Calculated properties

AgCrSSe [R3m], in the NaCrSSe lattice | PBE | ⟨d_NN⟩ 2.588 angstrom | mean distance between the silver site and the 6 closest atoms 2.904 angstrom
MoTi [Cmmm], +3% [001] uniaxial strain | MACE-MPA-0 (machine-learned potential) | energy relative to the unstrained structure 7.573 meV atom⁻¹ | σ_uniaxial (tensile > 0) 5.047 GPa